First-principles data

At the r²SCAN+U level, tetragonal CrMoO6Ti [P4_2nm] shows a Curie transition temperature of 117 K, a mean-field ordering temperature of 180 K, a Curie-Weiss temperature θ_CW of 110 K, a bandwidth of spin-wave excitations of 131 meV, a spin-wave stiffness of 79 meV Å² and an exchange stiffness constant A_ex of 1.3 pJ/m.

At the r²SCAN+rVV10 level, monoclinic S4SeTl2 [C2/m] shows a calculated band-gap energy of 0.62 eV.

According to r2SCAN meta-GGA, monoclinic AlF8InMg2 [C2/m] has a conduction-band effective mass along b of 0.64 mₑ, a m_e* at 10° from a of 1.0 mₑ and a m_e* (10° from c*) of 2.1 mₑ.

According to HSE06 hybrid DFT, orthorhombic IrMgO4 [Pnc2] has a calculated minimum direct band gap of 0.90 eV.

According to r²SCAN+rVV10, triclinic C15H15NO3S [P-1] has a m_e* at 19° from a of 3.0 mₑ, an electron mass 10° off the [1−10] direction of 10 mₑ and a m_e* (6° from c*) of 33 mₑ.

At the r2SCAN meta-GGA level, Y2Rh9B6 [P6/mmm] shows an Y 4d projected DOS at the Fermi level (states/eV per Y atom) of 0.23, a Rh 4d projected DOS at the Fermi level (states/eV per Rh atom) of 0.17 and a B 2p projected DOS at the Fermi level (states/eV per B atom) of 0.098.

According to r²SCAN+rVV10, tetragonal C10H6Cl6N2Zn [P-4b2] has a C11 of 26.8 GPa, a C12 of 13.3 GPa, a C13 of 9.7 GPa, a C33 of 37.2 GPa, a C44 of 4.5 GPa and a C66 of 15.3 GPa.

According to r2SCAN meta-GGA, Sr2Ni16Ga [R3m] has an average Bader volume per Sr atom of 15.8 Å3, an average Bader volume per Ni atom of 12.7 Å3 and an average Bader volume per Ga atom of 12.0 Å3.